Calculations on ordered Zr0.5Ti2.5ZnIn2 in #107 with r2SCAN meta-GGA yield a heat of formation of -0.26 eV per atom.
Calculations on TiVW2 in F-43m with HSEsol yield a mean atomic volume of 14.9 Å3/atom.
With DFT (PBEsol), we obtain for Sr6ZrO8 in #225 (uniaxially strained by +4.5% along [111]) (remark: without LO-TO splitting) an ω_max(Γ) of 556 cm⁻¹.
With vdW-DF3-opt1, we obtain for Nb6SnBi in Pm-3 a heat of formation of -0.10 eV per atom.
With HSE06 hybrid DFT, we obtain for Zr3Pt3GeSi2 in #44 a crystal density of 9.596 g/cm^3, an average nearest-neighbor distance ⟨dNN⟩ of 2.622 Å, a cell length a of 4.319 Å, a b-axis length of 12.96 Å, a unit-cell parameter c of 6.109 Å and a mean separation ⟨d⟩ between zirconium and its 4 closest neighbors of 2.645 Å.
With DFT (PBEsol), we obtain for K3InBr4 in #139 an elastic constant C13 of 5.65 GPa, an elastic constant C33 of 39.08 GPa, an elastic constant C44 of 4.16 GPa, a νH of 0.303, an aggregate compressional wave velocity VP of 2.871 km/s and a transverse elastic wave velocity in the polycrystal of 1.525 km/s.
Calculations on CsAlH4 in #216 with r2SCAN meta-GGA yield a crystal density of 2.128 g/cm^3, an average nearest-neighbor distance ⟨dNN⟩ of 1.910 Å, a cell length a of 7.998 Å and an average distance from the Al site to its 4 nearest neighbors of 1.625 Å.
Calculations on InGa6P7 in #119 with PET-MAD-S 1.6 (machine-learned potential) yield an elastic constant C44 of 60.17 GPa, a νH of 0.246, an empirical Vickers hardness estimate of 7.022 GPa, an aggregate compressional wave velocity VP of 5.707 km/s, a transverse elastic wave velocity in the polycrystal of 3.310 km/s and a Debye temperature from elastic constants of 396.6 K.